InSn(BF4)F2 (space group C2, no. 5) was studied in r2SCAN meta-GGA, where its powder SHG coefficient equals 1.90 pm/V, its largest nonlinear optical coefficient d with fundamental and second harmonic polarised in the same direction equals 3.66 pm/V and its Miller's rule coefficient Δ equals 0.531 pm/V.
Within r2SCAN+rVV10, AgIn3P2Se2 (space group P-4m2, no. 115) is found to have a vib. free energy (50 K) of 29 meV/atom, a vib. free energy (100 K) of 23 meV/atom, a vib. free energy (200 K) of -1 meV/atom, a vib. free energy (298 K) of -35 meV/atom, a vib. free energy (600 K) of -183 meV/atom and a vib. free energy (1000 K) of -439 meV/atom.
Within r2SCAN+U, LiLa2MoO6 (space group P21/c) (remark: without LO-TO splitting) is found to have a highest phonon wavenumber at q = 0 (without LO–TO splitting) of 715 cm⁻¹.
Within r2SCAN meta-GGA, Ca3ZnON2 (space group P4/mmm, no. 123) is found to have a ΔE_hull of 11 meV/atom, a cohesive energy Ec of 4.41 eV atom⁻¹ and a mass per unit volume of 3.57 g/cm3.
Electron carriers in ordered Cd0.25Zn0.75O (space group P3m1, no. 156) was studied in HSE06 + SOC, where its maximum S²σ/τ at 300 K equals 2.0 ×10¹⁰ W/(m K² s), its maximum S²σ/τ at 600 K equals 5.3 ×10¹⁰ W/(m K² s) and its maximum S²σ/τ at 900 K equals 9.4 ×10¹⁰ W/(m K² s).
CaHgSn (space group P6_3mc, no. 186) was studied in r2SCAN meta-GGA, where its ρ (I ∥ a) at 300 K equals 56 μΩ·cm and its resistivity ρc at T = 300 K equals 120 μΩ·cm.
Valence-band holes in ordered Ba0.5Ca0.5Al2O4 (space group P-31m, no. 162) was studied in r2SCAN + SOC, where its 300 K Seebeck coefficient when doped to 1e+18 carriers per cubic centimeter equals 717 μV/K, its 300 K Seebeck coefficient when doped to 1e+19 carriers per cubic centimeter equals 519 μV/K, its 300 K Seebeck coefficient when doped to 1e+20 carriers per cubic centimeter equals 327 μV/K and its 300 K Seebeck coefficient when doped to 1e+21 carriers per cubic centimeter equals 160 μV/K.
Bi2Te3 (bismuth telluride) (space group C2/m, no. 12) was studied in r2SCAN+rVV10 (remark: has imaginary modes), where its largest imaginary phonon frequency equals -15 cm⁻¹ and its phonon cutoff frequency equals 146 cm⁻¹.